We ran r²SCAN+rVV10 on a C atom (in C11H20O2; bonded to 3 H and C; one of 6 alike) of reacted 2,2,6,6-tetramethyl-3,5-heptanedione (enol) (inserted into a surface Si-N bond) on amorphous Si3N4 with 4.3 NH2 and 4.3 NH per nm² (coverage 0.43 per nm²) (remark: one small patch, and a learned potential made the glass; the surface is metastable, as it has a lower form; other products may be lower) and found that its smallest bond length d(C–H) is 1.09 Å, its largest bonded C–H distance is 1.10 Å, its interatomic distance between bonded C atoms is 1.53 Å and its vertical position with respect to the top non-H surface atom prior to adsorption is 0.6 Å. When a C atom (bonded to 3 H and N; C-N 1.43 Å) of intact adsorbed W(NtBu)2(NMe2)2 on TiSi2(001) (Strukturbericht C54, clean surface) (adsorbate coverage of 0.64 per nm²) is calculated with r²SCAN+rVV10 (remark: the thin slab distorts; the surface is metastable, as it has a lower form; partly dissociated, with a bond stretched by over 18%; a bond of the surface opens), the smallest bond length d(C–H) is 1.10 Å, the largest bonded C–H distance is 1.13 Å and the vertical position with respect to the top non-H surface atom prior to adsorption is 2.7 Å. When a C atom (in C4H10AlO; bonded to 3 H and C) of reacted AlMe2(OiPr) (split into C4H10AlO (on Cu and O) and CH3 (on O)) on clean Cu2O(111) (adsorbate coverage of 0.81 per nm²) is calculated with r²SCAN+rVV10 (remark: another termination may be more stable; the surface is metastable, as it has a lower form; includes a rearrangement of the slab; other products may be lower), the smallest bond length d(C–H) is 1.09 Å, the largest bonded C–H distance is 1.10 Å, the interatomic distance between bonded C atoms is 1.52 Å and the vertical position with respect to the top non-H surface atom prior to adsorption is 3.2 Å. We ran r²SCAN+rVV10 on a C atom (bonded to 2 H, C and P) of intact adsorbed BuPO3H2 on am-SiO2 with a surface F concentration of 4.1 at./nm² (adsorbate coverage of 0.69 per nm²) (remark: one small patch, and a learned potential made the glass; the surface is metastable, as it has a lower form) and found that its smallest bond length d(C–H) is 1.09 Å, its largest bonded C–H distance is 1.10 Å, its interatomic distance between bonded C atoms is 1.53 Å, its C-P bond distance is 1.78 Å and its vertical position with respect to the top non-H surface atom prior to adsorption is 0.0 Å. When a C atom (bonded to 3 H and C; one of 2 alike) of intact adsorbed SiH3(NEt2) on clean NiSi(010) (Pnma setting, b the shortest axis) (adsorbate coverage of 0.89 per nm²) is calculated with r²SCAN+rVV10 (remark: the thin slab distorts; the surface is metastable, as it has a lower form), the smallest bond length d(C–H) is 1.09 Å, the largest bonded C–H distance is 1.10 Å, the interatomic distance between bonded C atoms is 1.51 Å and the vertical position with respect to the top non-H surface atom prior to adsorption is 3.0 Å.